Simulation summary

Formula, Symmetry, Functional, Remark, Formation enthalpy [eV per atom], expt.
ReSSe, "P-6m2, hexagonal", DFT-r2SCAN, doubtful: it includes the strain energy of another functional's geometry, -0.22, -
Sc2Ru3Pd3C2, P-4m2, DFT-PBE, -, -0.27, -
GeSi3Sn2, "Imm2, orthorhombic", DFT-PBEsol, -, 0.12, -
iridium palladium nickel silicide IrPdNiSi6, "Imm2, orthorhombic", PET-OMat-S (machine-learned potential), -, -0.36, -
lanthanum platinum oxide La2PtO4, "I4/mmm, tetragonal", DFT-PBE, doubtful: it includes the strain energy of another functional's geometry, -2.32, -
intermetallic KIn2Ga, "F-43m, cubic", DFT-PBEsol, -, 0.03, -
scandium aluminum arsenide Sc2AlAs3, "Immm, orthorhombic", PET-OMat-S (machine-learned potential), -, -0.90, -
copper aluminum oxide CuAlO2, "P4mm, tetragonal", rSCAN, doubtful: it includes the strain energy of another functional's geometry, -1.53, -
niobium nitride NbN, "P63mc, hexagonal", DFT (LDA), doubtful: it includes the strain energy of another functional's geometry, -1.28, "NbN (phase not stated): formation enthalpy = -56.2 kcal/mol, or -1.22 eV/atom (298 K)"
palladium nickel copper boride Pd3NiCu2B, "Fd-3m, cubic", DFT-PBE, -, -0.14, -
platinum palladium silicide PtPdSi2, "Pmn21, orthorhombic", DFT-PBEsol, -, -0.67, -
Ca2Cl5Hf2Si, "Immm, orthorhombic", DFT-PBE, doubtful: it includes the strain energy of another functional's geometry, -1.51, -
MnGaAl3O7, Cmme, PBE+U, -, -2.65, -
FeMn3Si4, R3, SevenNet-l3i5 (machine-learned potential), -, -0.50, -
potassium lithium niobium chloride KLiNbCl6, "F-43m, cubic", SevenNet-l3i5 (machine-learned potential), -, -1.47, -
Al3AsP2, "P3m1, trigonal", PBE+D3, -, -0.60, -